DFT results

| compound | space group | case | theory | remark | result |
|---|---|---|---|---|---|
| Sb4Te3 | R-3m | -3% uniaxial strain along [11-20] | N12 | - | strain energy Es 4.406 meV atom⁻¹; uniaxial stress (+ tensile, − compressive) -1.405 GPa |
| Rb₂K₂Zn₂SnSi | Amm2, #38 | - | DFT-PBEsol | - | computed energy gap 0.42 eV |
| Sc₇Ni₂Te₂ | Imm2, #44 | - | PBEsol+DMFT | - | largest local d moment surviving at long times in the paramagnet 0.000 Bohr magnetons; instantaneous d-shell moment (maximum over sites) 1.035 Bohr magnetons; effective mass enhancement 1.022 |
| Cd2SnGeS6 | R3 | - | PET-OMat-S (machine-learned potential) | doubtful: it includes the strain energy of another functional's geometry | heat of formation -0.32 eV atom⁻¹ |
| URhIn | P6̄2m, #189 | - | MACE-MPA-0 (machine-learned potential) | - | atomic volume 21.0 A^3/atom |
| V₃Ag | Pm3̄m, #221 | pressure: 5 GPa | r2SCAN+rVV10 | - | atomic volume 13.8 A^3/atom |
| Ba₄Ga₃Pb | Pmm2, #25 | - | DFT-r2SCAN | - | density of states within about 0.2 eV of the Fermi energy 0.958 states/eV per atom |
| SnPb₅O₈ | P1̄, #2 | - | MVS | - | E_onset (α = 10 μm⁻¹) 3.314 eV; optical reflectivity at a wavelength of 589 nm 17.00 %; index of refraction n for 589 nm light 2.403; extinction coefficient k at 589 nm 0.000; index of refraction n for 193 nm light 1.702; extinction coefficient k at 193 nm 1.308 |